First-principles data

Formula & Symmetry & System & Theory & Density of states within about 0.4 eV of the Fermi level [states/eV per atom] \\
\hline
Nb$_2$W$_2$S$_5$Te$_3$ & P3m1 & neutral S antisite on the Te site (S$_{Te}$) (site 2 of 3), supercell of 36 atoms & rVV10 & 0.474 \\